Ti2P3NO13 (Cc), start: r²SCAN; derived from DFT (r²SCAN); band gap of the r2SCAN run from which G0W0 starts: 1.81 eV
FeMn3BaF11 (C2); DFT (r2SCAN); volume: 14.4 Å³ per atom
RuMnNaF6 (P42nm); r²SCANh; magnetic moment: 0.00 μB per atom
WCu3Se5 (P312); r²SCAN+rVV10; density: 6.90 g/cm³; energy above competing phases: 37 meV/atom; cohesive energy: 4.10 eV/atom; states at Fermi level: 0.34 per eV per atom
MoSc2O5 (P63/mmc); DFT (r2SCAN); volume: 11.6 Å³ per atom
Cr2S3 (Pbcn); r²SCAN+rVV10; density: 4.04 g/cm³; cohesive energy: 4.37 eV/atom; vs expt.: Cr2S3 (phase not stated): density 3.77 g/cm³ (292 K), cohesive energy 4.05 eV per atom (heats of formation)
MnF3 (C2/c); r²SCAN+U; density: 3.67 g/cm³; energy above competing phases: -82 meV/atom; vs expt.: density 3.701 g/cm³ (monoclinic, VF3 type, powder, 291 K, X-ray diffraction)
V3Cu4O8 (R3); r²SCAN+U; shear modulus: 44 GPa; Young's modulus: 118 GPa